Computed values

At the anisotropic Eliashberg theory in r2SCAN level, YSc2Rh4Al (P4/mmm) (spin-orbit: if heavy) shows an anisotropic Migdal–Eliashberg critical temperature Tc (r²SCAN, SOC-corrected where applicable) of 0.0 K.

According to anisotropic Eliashberg theory in r2SCAN, MoRu3B8 (Pmm2) (spin-orbit: if heavy) has an anisotropic Migdal–Eliashberg critical temperature Tc (r²SCAN, SOC-corrected where applicable) of 0.1 K.

According to anisotropic Eliashberg theory in r2SCAN, Mg6B2N (P-6m2) (spin-orbit: if heavy) has an anisotropic Migdal–Eliashberg critical temperature Tc (r²SCAN, SOC-corrected where applicable) of 52.1 K.

According to anisotropic Eliashberg theory in r2SCAN, Ru5Si3 (Pbam) (spin-orbit: if heavy) has an anisotropic Migdal–Eliashberg critical temperature Tc (r²SCAN, SOC-corrected where applicable) of 5.1 K.

At the anisotropic Eliashberg theory in r2SCAN level, Ba3Zn2Ga4 (Cmmm) (spin-orbit: if heavy) shows an anisotropic Migdal–Eliashberg critical temperature Tc (r²SCAN, SOC-corrected where applicable) of 2.3 K.

According to anisotropic Eliashberg theory in r2SCAN, Sr2Pd (Pnma) has an anisotropic Migdal–Eliashberg critical temperature Tc (r²SCAN, SOC-corrected where applicable) of 0.0 K.

According to anisotropic Eliashberg theory in r2SCAN, YB (Cmcm) (spin-orbit: if heavy) has an anisotropic Migdal–Eliashberg critical temperature Tc (r²SCAN, SOC-corrected where applicable) of 1.2 K.

At the anisotropic Eliashberg theory in r2SCAN level, CuBe2 (I4/mmm) (spin-orbit: if heavy) shows an anisotropic Migdal–Eliashberg critical temperature Tc (r²SCAN, SOC-corrected where applicable) of 0.0 K.

At the anisotropic Eliashberg theory in r2SCAN level, TiAs2Se2 (R-3m) (spin-orbit: if heavy) (remark: relaxed again to a c axis 7% longer than its try's) shows an anisotropic Migdal–Eliashberg critical temperature Tc (r²SCAN, SOC-corrected where applicable) of 0.0 K.

At the anisotropic Eliashberg theory in r2SCAN level, beta-Ga (remark: relaxed again into space group Cmcm) shows an anisotropic Migdal–Eliashberg critical temperature Tc (r²SCAN, SOC-corrected where applicable) of 6.1 K.

At the anisotropic Eliashberg theory in r2SCAN level, CrAlB (Cmcm) (spin-orbit: if heavy) shows an anisotropic Migdal–Eliashberg critical temperature Tc (r²SCAN, SOC-corrected where applicable) of 0.0 K.

According to anisotropic Eliashberg theory in r2SCAN, NiGaGe (F-43m) (spin-orbit: if heavy) has an anisotropic Migdal–Eliashberg critical temperature Tc (r²SCAN, SOC-corrected where applicable) of 0.8 K.

At the anisotropic Eliashberg theory in r2SCAN level, L12 VRh3 (spin-orbit: if heavy) shows an anisotropic Migdal–Eliashberg critical temperature Tc (r²SCAN, SOC-corrected where applicable) of 0.0 K.

At the anisotropic Eliashberg theory in r2SCAN level, Sc2NbC2Se (P-3m1) (spin-orbit: if heavy) shows an anisotropic Migdal–Eliashberg critical temperature Tc (r²SCAN, SOC-corrected where applicable) of 1.4 K.

According to anisotropic Eliashberg theory in r2SCAN, Sc7Se6S (R-3) (spin-orbit: if heavy) has an anisotropic Migdal–Eliashberg critical temperature Tc (r²SCAN, SOC-corrected where applicable) of 0.5 K.

According to anisotropic Eliashberg theory in r2SCAN, TiNb2Mo3Ga2 (C2) (spin-orbit: if heavy) has an anisotropic Migdal–Eliashberg critical temperature Tc (r²SCAN, SOC-corrected where applicable) of 17.9 K.

At the anisotropic Eliashberg theory in r2SCAN level, PdV2Se6 (C2/m) shows an anisotropic Migdal–Eliashberg critical temperature Tc (r²SCAN, SOC-corrected where applicable) of 2.6 K.

At the anisotropic Eliashberg theory in r2SCAN level, Ti4N3Cl2 (P-3m1) (spin-orbit: if heavy) shows an anisotropic Migdal–Eliashberg critical temperature Tc (r²SCAN, SOC-corrected where applicable) of 4.9 K.

At the anisotropic Eliashberg theory in r2SCAN level, TiMo2C2 (P-3m1) shows an anisotropic Migdal–Eliashberg critical temperature Tc (r²SCAN, SOC-corrected where applicable) of 1.2 K.

At the anisotropic Eliashberg theory in r2SCAN level, Ti6Nb2CN7 (R-3m) (spin-orbit: if heavy) shows an anisotropic Migdal–Eliashberg critical temperature Tc (r²SCAN, SOC-corrected where applicable) of 17.2 K.

At the anisotropic Eliashberg theory in r2SCAN level, AlB2 (P6/mmm) (spin-orbit: if heavy) shows an anisotropic Migdal–Eliashberg critical temperature Tc (r²SCAN, SOC-corrected where applicable) of 4.1 K.

At the anisotropic Eliashberg theory in r2SCAN level, Zr3Al3C (Fd-3m) shows an anisotropic Migdal–Eliashberg critical temperature Tc (r²SCAN, SOC-corrected where applicable) of 5.4 K.

According to anisotropic Eliashberg theory in r2SCAN, Nb2BN (Cmcm) (spin-orbit: if heavy) has an anisotropic Migdal–Eliashberg critical temperature Tc (r²SCAN, SOC-corrected where applicable) of 10.9 K.

At the anisotropic Eliashberg theory in r2SCAN level, Ti3Co3BeB2 (P-62m) (spin-orbit: if heavy) shows an anisotropic Migdal–Eliashberg critical temperature Tc (r²SCAN, SOC-corrected where applicable) of 0.0 K.

According to anisotropic Eliashberg theory in r2SCAN, Ga3Al4 (R-3m) (spin-orbit: if heavy) has an anisotropic Migdal–Eliashberg critical temperature Tc (r²SCAN, SOC-corrected where applicable) of 3.6 K.

At the anisotropic Eliashberg theory in r2SCAN level, YZr2N3 (P-3m1) (spin-orbit: if heavy) shows an anisotropic Migdal–Eliashberg critical temperature Tc (r²SCAN, SOC-corrected where applicable) of 6.5 K.

According to anisotropic Eliashberg theory in r2SCAN, Ti3VN3 (Cm) (spin-orbit: if heavy) has an anisotropic Migdal–Eliashberg critical temperature Tc (r²SCAN, SOC-corrected where applicable) of 0.8 K.

According to anisotropic Eliashberg theory in r2SCAN, Li3Pd2H7 (I4/mmm) (spin-orbit: if heavy) has an anisotropic Migdal–Eliashberg critical temperature Tc (r²SCAN, SOC-corrected where applicable) of 1.3 K.

According to anisotropic Eliashberg theory in r2SCAN, AlTi4N3 (P63/mmc) has an anisotropic Migdal–Eliashberg critical temperature Tc (r²SCAN, SOC-corrected where applicable) of 0.0 K.

At the anisotropic Eliashberg theory in r2SCAN level, Y2InZrN2 (P6_3/mmc) (spin-orbit: if heavy) shows an anisotropic Migdal–Eliashberg critical temperature Tc (r²SCAN, SOC-corrected where applicable) of 0.1 K.

At the anisotropic Eliashberg theory in r2SCAN level, MgAl4Ti5N10 (P3m1) (spin-orbit: if heavy) shows an anisotropic Migdal–Eliashberg critical temperature Tc (r²SCAN, SOC-corrected where applicable) of 19.0 K.

According to anisotropic Eliashberg theory in r2SCAN, Pd12P2H5 (Pmm2) (spin-orbit: if heavy) has an anisotropic Migdal–Eliashberg critical temperature Tc (r²SCAN, SOC-corrected where applicable) of 13.5 K.